crystal; symmetry; case; method; remark; ¹⁷O isotropic hyperfine coupling constant [MHz]; axial component of the ¹⁷O hyperfine tensor, (A∥ − A_iso)/2 [MHz]
monoclinic hafnium dioxide; P2₁/c, monoclinic; In_Hf–C_O center, charge 0, spin 1/2, on the O site with 3 Hf at a mean 2.08 Å, about C1 symmetry, nucleus: O with 3 Hf at 2.05 to 2.10 Å, 2.82 Å from the atom with the most spin; r²SCAN on HSE06 geometries; in a test radical the isotropic part was over 25% off the all-electron value; -9.48; -3.69